First-principles data

adsorbate-free Cu(100), surface Cu atom (bonded to 8 Cu, and to Si of the adsorbate; level with the adsorbate-free surface's top heavy atom) beside reacted trisilylamine (split into H8NSi3 (on Cu) and H (on Cu)), adsorbed at an areal density of 0.99/nm² by RPBE ΔSCF on r2SCAN+rVV10 geometries (remark: its lab check passed, but had no case like this; other products may be lower) → Cu 2p3/2 core-level binding energy relative to E_F (calibrated against one experimental peak) 932.73 eV, Cu 2p3/2 core-level shift with respect to the substrate line -0.08 eV